Calculated properties

At the sX-LDA level, In5SbP2S3 (Pmm2, no. 25) (remark: doubtful: it includes the strain energy of another functional's geometry) shows a mixing energy relative to In5Sb3S3 and In5P3S3 in the Pmm2 structure of 14.89 meV atom⁻¹.